{"formula": "alpha-quartz GeO2", "sg": "P3121", "case": "N on O's site, charge 0, spin 1/2, about C1 symmetry, nucleus: O with 2 Ge at 1.74 to 1.75 Å, 2.98 Å from the atom with the most spin", "xc": "DD-PBE0 on HSE06 geometries", "isotropic part of the ¹⁷O hyperfine tensor [MHz]": -0.78, "¹⁷O dipolar hyperfine coupling T (A∥ = a_iso + 2T) [MHz]": -3.04, "electric quadrupole interaction constant eQV_zz/h of O-17 [MHz]": -7.63, "Voronoi spin population of the atom [electrons]": 0.015}
{"formula": "θ-Al2O3", "sg": "C2/m", "case": "F on O's site, charge 0, spin 1/2, on the O site with 3 Al at a mean 1.79 Å, about Cs symmetry, nucleus: O with 3 Al at 1.76 to 1.87 Å, 3.05 Å from the atom with the most spin", "xc": "r²SCAN on HSE06 geometries", "remark": "this charge is never the stable one; in a test radical the isotropic part was over 25% off the all-electron value", "isotropic part of the ¹⁷O hyperfine tensor [MHz]": -32.3, "¹⁷O dipolar hyperfine coupling T (A∥ = a_iso + 2T) [MHz]": -3.84}